ordered W0.5Mo0.5Te2 [P21/m, monoclinic] (under uniaxial strain of +3.6% in the [100] direction, other dimensions fixed) was studied in PBE+D3(BJ), where its average distance from each atom to its closest neighbor equals 2.737 Å, its shortest center-to-vertex distance in the Te coordination polyhedron equals 2.699 Å and its first-shell Te bond distance (max.) equals 2.877 Å.
Within PBE+D3(BJ), NbWS4 [P-6m2, hexagonal] (+3.38% shear, axes [1-100] and [11-20]) is found to have an average distance from each atom to its closest neighbor of 2.424 Å, a shortest center-to-vertex distance in the W coordination polyhedron of 2.408 Å and a first-shell W bond distance (max.) of 2.434 Å.